DFT results

HgMgSe₂ [Pmn2₁] | r2SCAN meta-GGA | volume: 27.8 Å³ per atom